First-principles data

NiSi(010) (Pnma, b < a and b < c) with 3.5 I atoms per nm² adsorbed on the clean surface, 1.13 nm² cell by RPBE//r2SCAN+rVV10 (remark: a rebuilt layer, which a real surface needn't reach; the starting surface has a lower form) -> work function 4.42 eV, change in work function from the unmodified surface -0.12 eV